Computed values

amorphous InGaZnO4 of low density (5.24 g/cm³), O atom (neighbours Zn at 1.90 Å (which has 4 O), In at 2.04 Å (4 O), In at 2.15 Å (5 O); 2.36 Å from the defect) at an O vacancy holding one H (charge 0; as H on metal; the missing O was bonded to 2 In and 1 Zn; nearest metals In at 1.8 Å, In at 1.9 Å, Zn at 2.2 Å, Zn at 2.5 Å and In at 3.5 Å) | LAK on r²SCAN geometries (remark: not checked against measurements; a learned potential made the glass; this form is never the stable one in HSE06) | contact hyperfine parameter for O-17 -43.5 MHz | ¹⁷O hyperfine principal value (smallest in magnitude) -28.4 MHz | principal value of A(¹⁷O) with the second-largest magnitude -28.6 MHz | largest-magnitude ¹⁷O A-tensor principal component -73.5 MHz